With r2SCAN + SOC, we obtain for holes in PbSnTe2 in R3m (remark: The undoped crystal's own electrons and holes change the coefficient by 10 μV/K or more up to 10¹⁹ per cm³ at 300 K, up to 10²⁰ at 600 K and up to 10²⁰ at 900 K, and the second set's often at heavier doping and lower temperature too. Those values, of which some even have their sign reversed, hang on the gap, and on giving electrons and holes the same relaxation time. r2SCAN usually makes a gap too narrow. HSE06 gives these bands a gap of 0.16 eV) a Seebeck coefficient α for a doping density of 1e+19/cm³ at 600 K of 6 uV/K. Calculations on hole transport in Al₂Se₅ in C2/m, No. 12 with HSE06 + SOC yield a Seebeck coefficient α for a doping density of 1e+18/cm³ at 600 K of 673 uV/K, a Seebeck coefficient α for a doping density of 1e+19/cm³ at 600 K of 475 uV/K, a Seebeck coefficient α for a doping density of 1e+20/cm³ at 600 K of 280 uV/K and a Seebeck coefficient α for a doping density of 1e+21/cm³ at 600 K of 103 uV/K. Calculations on hole transport in SrBi₂O₆ in P6₃/mcm, No. 193 with HSE06 + SOC yield a Seebeck coefficient α for a doping density of 1e+18/cm³ at 600 K of 737 uV/K, a Seebeck coefficient α for a doping density of 1e+19/cm³ at 600 K of 539 uV/K, a Seebeck coefficient α for a doping density of 1e+20/cm³ at 600 K of 343 uV/K and a Seebeck coefficient α for a doping density of 1e+21/cm³ at 600 K of 162 uV/K. Calculations on n-type conduction in antiperovskite PdCu₃N with HSE06 + SOC yield a Seebeck coefficient α for a doping density of 1e+18/cm³ at 600 K of 4 uV/K, a Seebeck coefficient α for a doping density of 1e+19/cm³ at 600 K of -1 uV/K, a Seebeck coefficient α for a doping density of 1e+20/cm³ at 600 K of -46 uV/K and a Seebeck coefficient α for a doping density of 1e+21/cm³ at 600 K of -56 uV/K. Calculations on hole transport in RhBr₃ in C2/m, No. 12 with HSE06 + SOC yield a Seebeck coefficient α for a doping density of 1e+18/cm³ at 600 K of 764 uV/K, a Seebeck coefficient α for a doping density of 1e+19/cm³ at 600 K of 566 uV/K, a Seebeck coefficient α for a doping density of 1e+20/cm³ at 600 K of 368 uV/K and a Seebeck coefficient α for a doping density of 1e+21/cm³ at 600 K of 176 uV/K. Calculations on hole transport in Ca₂SnO₂S₂ in C2/m, No. 12 with HSE06 + SOC yield a Seebeck coefficient α for a doping density of 1e+18/cm³ at 600 K of 739 uV/K, a Seebeck coefficient α for a doping density of 1e+19/cm³ at 600 K of 541 uV/K, a Seebeck coefficient α for a doping density of 1e+20/cm³ at 600 K of 344 uV/K and a Seebeck coefficient α for a doping density of 1e+21/cm³ at 600 K of 161 uV/K. With HSE06 + SOC, we obtain for holes in LuAl3C3 in P63/mmc a Seebeck coefficient α for a doping density of 1e+21/cm³ at 600 K of 62 uV/K. With r2SCAN + SOC, we obtain for hole transport in Bi₂Ge₃Se₆ in R3m, No. 160 (remark: The undoped crystal's own electrons and holes change the coefficient by 10 μV/K or more up to 10²⁰ per cm³ at 300 K, up to 10²¹ at 600 K and up to 10²¹ at 900 K, and the second set's often at heavier doping and lower temperature too. Those values, of which some even have their sign reversed, hang on the overlap, and on giving electrons and holes the same relaxation time. r2SCAN can close a real gap. HSE06 gives these bands no gap) a Seebeck coefficient α for a doping density of 1e+20/cm³ at 600 K of -7 uV/K and a Seebeck coefficient α for a doping density of 1e+21/cm³ at 600 K of 1 uV/K.